optB88-vdW//r2SCAN+rVV10 predicts that the reaction [C2H6N]* + MoO2Cl2 → Cl* + [C2H6N]MoO2Cl at a full inhibitor layer of (dimethylamino)trimethylsilane (bound by SiMe3(NMe2) + F* → C2H6N* + SiC3H9F; 2.5 per nm²) on amorphous HfO2 with 6.7 F per nm² (1.19 nm² cell) (remark: not checked against measurements; from a constrained structure, not a true saddle; one patch of a glass that a learned potential made; the slab has a lower form) has an ETS relative to the separated reactants of -0.08 eV and a barrier height measured from the adsorbed state of 1.14 eV.
optB88-vdW//r2SCAN+rVV10 gives the reaction [C6H5N]H* + Ta(NtBu)(NMe2)3 → [C6H5N]Ta(NtBu)(NMe2)2* + HNMe2 (Ta(NtBu)(NMe2)3 = (tert-butylimido)tris(dimethylamido)tantalum) at a full inhibitor layer of aniline (bound by aniline → C6H6N* + ½ H2; 2.7 per nm²), less one molecule per cell, on bare W(110) (1.48 nm² cell) (remark: not checked against measurements; from a constrained structure, not a true saddle; its electronic state is in doubt) an ETS relative to the separated reactants of -0.54 eV and a barrier height measured from the adsorbed state of 0.77 eV.